lithium silver oxide LiAgO in Cmmm, #65 | DFT (PBEsol) (remark: doubtful: the cell and its end members may not have kept one structure) | ΔE_mix vs. P42/mnm Li2O and P42/mnm Ag2O: -38.79 meV per atom